Si6TaVZr (space group P2) | DFT-HSE06 | density of states within about 0.2 eV of the Fermi level: 0.205 states/eV per atom
CdPtW (space group P4/nmm), under biaxial strain of +1.5% in the (001) plane | DFT-HSE06 | density of states within about 0.2 eV of the Fermi level: 0.397 states/eV per atom | energy relative to the unstrained cell: 9.717 meV/atom | mean in-plane stress, positive in tension: 5.678 GPa
AgAu4Sn3 (space group Pmm2), +2% strain along [001], no Poisson relaxation | optB88-vdW (remark: doubtful: it relaxed to a cell whose proportions differ from the given one's by over 8%) | density of states within about 0.2 eV of the Fermi level: 0.388 states/eV per atom | energy relative to the unstrained cell: 2.074 meV/atom | uniaxial stress, positive in tension: 1.268 GPa
CuHfRuSc (space group F-43m) | DFT (LDA) | density of states within about 0.2 eV of the Fermi level: 0.614 states/eV per atom | mean Fermi velocity: 4.354 10⁵ m/s
AsNi5Si (space group P4/mmm), [001] axis strained uniaxially by -0.5% | DFT (LDA) | density of states within about 0.2 eV of the Fermi level: 0.585 states/eV per atom
Si3Zr2 (space group Fdd2) | TM | density of states within about 0.2 eV of the Fermi level: 0.519 states/eV per atom
ordered Ta2W0.5Mo0.5 (space group P4/mmm) | DFT (LDA) | density of states within about 0.2 eV of the Fermi level: 0.970 states/eV per atom
Cu2IrTi (space group P4/nmm) | DFT-HSE06 | density of states within about 0.2 eV of the Fermi level: 0.447 states/eV per atom